The 121Sb Mössbauer spectrum of Ba3Al2Sb4 in Pnma was studied in r2SCAN+rVV10, where its average isomer shift relative to InSb equals 0.88 mm/s. The 121Sb Mössbauer spectrum of monoclinic Mn₃O₁₆P₄Sb in No. 8 was studied in r2SCAN, where its average isomer shift relative to InSb equals -1.44 mm/s. The 121Sb Mössbauer spectrum of tetragonal La₂Pd₄Sb₃Ti in No. 115 was studied in r2SCAN, where its average isomer shift relative to InSb equals 2.09 mm/s. The 121Sb Mössbauer spectrum of rhombohedral Sb₃Te in No. 166 was studied in r2SCAN+rVV10, where its average isomer shift relative to InSb equals -3.07 mm/s. Within r2SCAN, the 121Sb Mössbauer spectrum of hexagonal Ca₂CuPdSb₂ in No. 187 is found to have an average isomer shift relative to InSb of 1.89 mm/s. Within r2SCAN, the 121Sb Mössbauer spectrum of IrPt3Sb8 in R-3 is found to have an average isomer shift relative to InSb of -0.23 mm/s. The 121Sb Mössbauer spectrum of YbCrSb3 in Pbcm was studied in r2SCAN, where its average isomer shift relative to InSb equals -0.47 mm/s. Within r2SCAN, the 121Sb Mössbauer spectrum of tetragonal GaPt₄Sb₃Sr₂ in No. 115 is found to have an average isomer shift relative to InSb of 1.60 mm/s. Within r2SCAN+rVV10, the 121Sb Mössbauer spectrum of Ba3Sb2O in Pbam is found to have an average isomer shift relative to InSb of 0.72 mm/s. The 121Sb Mössbauer spectrum of triclinic O₄SbY in No. 2 was studied in r2SCAN, where its average isomer shift relative to InSb equals 8.22 mm/s. The 121Sb Mössbauer spectrum of tetragonal Ni₁₂Sb₃V in No. 123 was studied in r2SCAN, where its average isomer shift relative to InSb equals 3.18 mm/s. The 121Sb Mössbauer spectrum of tetragonal Ca₂Rh₄Sb₃Y in No. 115 was studied in r2SCAN, where its average isomer shift relative to InSb equals 2.13 mm/s. The 121Sb Mössbauer spectrum of monoclinic LaPSb₂ in No. 6 was studied in r2SCAN+rVV10, where its average isomer shift relative to InSb equals -1.24 mm/s. The 121Sb Mössbauer spectrum of tetragonal Ag₅La₄Sb₇ in No. 121 was studied in r2SCAN+rVV10, where its average isomer shift relative to InSb equals 0.32 mm/s. The 121Sb Mössbauer spectrum of tetragonal Ba₈BrSb₅ in No. 82 was studied in r2SCAN+rVV10, where its average isomer shift relative to InSb equals 1.18 mm/s. Within r2SCAN+rVV10, the 121Sb Mössbauer spectrum of tetragonal Ba₂F₂Sb₃Sr₄ in No. 139 is found to have an average isomer shift relative to InSb of 1.54 mm/s. The 121Sb Mössbauer spectrum of monoclinic AsP₂Sb₃Th₆ in No. 12 was studied in r2SCAN+rVV10, where its average isomer shift relative to InSb equals 1.37 mm/s. The 121Sb Mössbauer spectrum of tetragonal Cu₃PdSb₄Sr₂ in No. 115 was studied in r2SCAN, where its average isomer shift relative to InSb equals 0.15 mm/s. The 121Sb Mössbauer spectrum of tetragonal AgBa₂Pd₄Sb₃ in No. 115 was studied in r2SCAN, where its average isomer shift relative to InSb equals 0.96 mm/s. Within r2SCAN, the 121Sb Mössbauer spectrum of hexagonal La₂NiPdSb₂ in No. 187 is found to have an average isomer shift relative to InSb of 2.07 mm/s. Within r2SCAN+rVV10, the 121Sb Mössbauer spectrum of hexagonal CsKRb₄Sb₂ in No. 187 is found to have an average isomer shift relative to InSb of 0.72 mm/s. Within r2SCAN+rVV10, the 121Sb Mössbauer spectrum of hexagonal Sb₂Te in No. 164 is found to have an average isomer shift relative to InSb of -3.84 mm/s. Within r2SCAN+rVV10, the 121Sb Mössbauer spectrum of Sn5GeSb4 in I4/mmm is found to have an average isomer shift relative to InSb of -1.36 mm/s. Within r2SCAN+rVV10, the 121Sb Mössbauer spectrum of monoclinic InNa₃Sb₂ in No. 14 is found to have an average isomer shift relative to InSb of 0.51 mm/s. The 121Sb Mössbauer spectrum of monoclinic Cd₆Sb₁₂Sr₁₁ in No. 12 was studied in r2SCAN+rVV10, where its average isomer shift relative to InSb equals 0.90 mm/s. The 121Sb Mössbauer spectrum of tetragonal Ba₂IrRh₃Sb₄ in No. 115 was studied in r2SCAN, where its average isomer shift relative to InSb equals 1.18 mm/s. Within r2SCAN, the 121Sb Mössbauer spectrum of monoclinic AsSb₂Sc₄Se in No. 10 is found to have an average isomer shift relative to InSb of 1.39 mm/s. The 121Sb Mössbauer spectrum of orthorhombic Sb₄Sc₅Te in No. 71 was studied in r2SCAN+rVV10, where its average isomer shift relative to InSb equals 1.43 mm/s. The 121Sb Mössbauer spectrum of Sr2MgCu3Sb4 in P-4m2 was studied in r2SCAN, where its average isomer shift relative to InSb equals 0.39 mm/s. The 121Sb Mössbauer spectrum of YNi5Sb3 in Cmcm was studied in r2SCAN, where its average isomer shift relative to InSb equals 1.90 mm/s. Within r2SCAN, the 121Sb Mössbauer spectrum of tetragonal AuLa₂Pt₃Sb₄ in No. 115 is found to have an average isomer shift relative to InSb of 0.73 mm/s. The 121Sb Mössbauer spectrum of trigonal KPb₂RbSb₂ in No. 156 was studied in r2SCAN+rVV10, where its average isomer shift relative to InSb equals -0.40 mm/s.